Within PBE0-D3(BJ)//ωB97X-D3(BJ), gaseous RuMeF3 (name: trifluoro(methyl)ruthenium) (remark: not checked against measurements; a ground state's spin is unsure) is found to have a vertical IP of 10.06 eV, a vertical first electron affinity of 2.01 eV and an EA (adiabatic) of 3.03 eV.
Within CCSD(T)//ωB97X-D3(BJ), gaseous SeHPh (name: hydrido(phenyl)selenium) (remark: not checked against measurements) is found to have a vertical IP of 8.27 eV and an IP_ad of 8.20 eV.
Within CCSD(T)//ωB97X-D3(BJ), gaseous SnH2(CF3) (name: dihydrido(trifluoromethyl)tin) (remark: not checked against measurements) is found to have a vertical IP of 8.96 eV, an IP_ad of 8.05 eV, a vertical first electron affinity of 1.98 eV, an EA (adiabatic) of 2.66 eV and a VDE of the anion of 3.19 eV.
Within ωB97M-V//ωB97X-D3(BJ), gaseous InH2(hmds) (name: (bis(trimethylsilyl)amido)dihydridoindium) (remark: not checked against measurements) is found to have a vertical IP of 8.32 eV, an IP_ad of 7.71 eV, an EA (adiabatic) of 0.87 eV and a VDE of the anion of 1.85 eV.
Within B2GP-PLYP-D3(BJ)//ωB97X-D3(BJ), gaseous AsH2(OMe) (name: methoxyarsine) (remark: not checked against measurements) is found to have a vertical IP of 10.22 eV and an IP_ad of 9.09 eV.
gaseous Cr(OH) (name: hydroxochromium) was studied in r²SCAN-D4//ωB97X-D3(BJ) (remark: not checked against measurements), where its vertical IP equals 7.94 eV, its IP_ad equals 7.84 eV, its vertical first electron affinity equals 0.50 eV, its EA (adiabatic) equals 0.52 eV and its VDE of the anion equals 0.55 eV.
Within B2GP-PLYP-D3(BJ)//ωB97X-D3(BJ), gaseous Ir(OAc)2 (name: bis(acetato)iridium) (remark: not checked against measurements; an electronic state is unsure) is found to have a vertical IP of 8.22 eV.
Within ωB97M-V//ωB97X-D3(BJ), gaseous TaO2 (name: tantalum dioxide) (remark: not checked against measurements) is found to have a vertical IP of 8.69 eV, an IP_ad of 8.60 eV, a vertical first electron affinity of 2.27 eV, an EA (adiabatic) of 2.30 eV and a VDE of the anion of 2.38 eV.